First-principles data

W_Ga defect near the interface between amorphous HfO2 and the amorphous InGa3Zn2O8 beneath it, depth in a-InGa3Zn2O8 = 1.5 Å, relative to interface 1 / DFT-r2SCAN (remark: one site in one model; shallow levels aren't counted; includes a wider rearrangement of the stack) / stable charge across the gap of amorphous InGa3Zn2O8 3 e